First-principles data

- NiIr3Co4 in C222: DFT-PBEsol volume 11.8 Å³/atom
- Ti2Rh in I4/mmm, +1% biaxial strain in the (100) plane: PET-MAD-S 1.6 (machine-learned potential) (remark: without LO-TO splitting) highest zone-center phonon frequency 326 cm-1
- zinc hexafluorostannate in R-3, biaxial ε_∥ = -3%, (0001) plane: HSE06+BSE binding energy of the lowest direct exciton 1.169 eV, refractive index at 589 nm with excitons 1.568
- Lu-Hf-Pd compound Lu3HfPd4 in Cm, +1.6% axial strain in the [001] direction: vdW-DF-cx density of states within about 0.2 eV of the Fermi level 0.586 states/eV per atom
- Ag2InAlS2Se2 in P1: evGW0@PBEsol calculated band gap 1.80 eV
- Na2Ga2SSe3 in C2: DFT-HSE06 formation energy -1.01 eV/atom
- Y2H2SeS3 in Pm, +0.75% uniaxial strain along [010]: r2SCAN+D3(BJ) volume 22.0 Å³/atom
- lithium calcium bismuth oxide LiCa2BiO in P4/mmm: r2SCAN+D3(BJ) mean electron effective mass 0.14 m_e
- In3BP2Sb2 in Cm: DFT-r2SCAN formation energy 0.04 eV/atom
- Pd-In-Ni-Sn compound PdInNiSn2 in P3m1: SevenNet-0 (machine-learned potential) lowest optical phonon at the zone centre (negative if imaginary) 44.06 cm⁻¹
- Ti-Hf-Nb-In compound Ti6HfNb2In3 in Cmmm: DFT-r2SCAN density of states within about 0.4 eV of the Fermi level 1.089 states/eV per atom, highest zone-centre vibration of the computed cell 246.3 cm⁻¹, energy of mixing from Ti2NbIn and Ti2HfIn in the P4/mmm structure 8.68 meV/atom
- ordered MoS1.25Se0.75 in P3m1: rVV10 volume 19.5 Å³/atom
- MgGeN2 in I-42d, -3.6% biaxial strain in the (110) plane, other dimensions held: DFT-r2SCAN mean distance to the nearest neighbour 1.879 Å, shortest distance from Mg to its first shell of neighbours 2.016 Å, longest distance from Mg to its first shell of neighbours 2.030 Å
- Hf2N2S in P63/mmc: TASK hole mass (harmonic mean over directions) 0.459 m_e
- CsCaBrCl2 in P4/mbm: DFT-r2SCAN static dielectric constant 8.0
- strontium nickel silicide SrNiSi2 in R-3m: r2SCAN+rVV10 resistivity times mean free path, ρλ (in the basal plane) 14.90 10⁻¹⁶ Ω m², resistivity times mean free path, ρλ (along c) 27.67 10⁻¹⁶ Ω m²